[HSE06] RhIn6 (space group #123), neutral In vacancy (site 1 of 3), 28 atoms per supercell: electronic density of states near the Fermi level (within about 0.4 eV) = 0.402 states/eV per atom
[r2SCAN] In2Au2Sn (010) (space group #11), 9.4-Å-thick slab: computed band-gap energy = 0.00 eV
[r²SCAN+rVV10] CdIn2O4 (space group #141), Cr substituting for Cd, sublattice concentration 1/4 (remark: doubtful: the moment doesn't fit the electron count, so bands are partly filled on this k-mesh): cell spin magnetic moment = 3.778 Bohr magnetons, maximum local spin moment = 3.138 Bohr magnetons
[r²SCAN+rVV10] Hf2TiCrN4 (100) (space group #119), 6.6-Å-thick slab: total magnetic moment per atom = 0.46 μ_B/atom
[HSE06] WRu12 (space group Im-3), (001) surface, 10.7 Å film: electronic density of states near the Fermi level (within about 0.2 eV) = 0.851 states/eV per atom
[BLYP] Ta2Ni3 (space group P4/nmm), (100) surface, 6.3 Å film (remark: doubtful: it includes the strain energy of another functional's geometry): E_surf = 2.46 J m⁻²
[HSE06] Ba2WO5 (space group #62), Se substituting for O (site 3 of 4), sublattice concentration 1/20 (remark: doubtful: it includes the strain energy of another functional's geometry): substitutional energy = 3.64 eV
[PET-MAD-S 1.6 (machine-learned potential)] CaMg5Cu2 (space group Immm), (010) surface, 8.2 Å film: E_surf = 0.78 J m⁻²
[r²SCAN+rVV10] FeAlGe (space group #129): electronic density of states near the Fermi level (within about 0.2 eV) = 0.539 states/eV per atom
[r2SCAN] Cd2Hg2SeTe3 (space group #25), Cu substituting for Hg, sublattice concentration 1/8: substitutional energy = 0.50 eV
[LDA] Cd2Zn2S3Se (11-20) (space group #160), 6.0-Å-thick slab: electron affinity = 3.94 eV
[HSE06] Cu2CdSnS4 (space group #31), P substituting for S (site 1 of 3), sublattice concentration 1/16: computed largest Eg near the Fermi energy = 0.990 eV, computed energy separation between the highest filled and lowest empty states = 0.000 eV; vs experiment: undoped Cu2CdSnS4 (tetragonal, I-42m): band gap = 1.38 eV
[PET-OMat-S (machine-learned potential)] Ta2S3 (space group #182), Sb substituting for Ta (site 1 of 3), sublattice concentration 1/24: substitutional energy = 3.96 eV
[optB88-vdW] NbVC (space group P3m1), neutral Nb vacancy (site 1 of 3), 36-atom cell: electronic density of states near the Fermi level (within about 0.4 eV) = 0.679 states/eV per atom
[HSE06] Tl2ZrF6 (10-10) (space group #164), 5.3-Å-thick slab: avg. NN distance rNN = 2.181 Å, film thickness measured between the outermost atomic centers = 3.453 Å, minimum interatomic distance = 1.991 Å
[LDA] SrCu2In5 (010) (space group #12), 7.8-Å-thick slab (remark: doubtful: it includes the strain energy of another functional's geometry): E_surf = 0.94 J m⁻²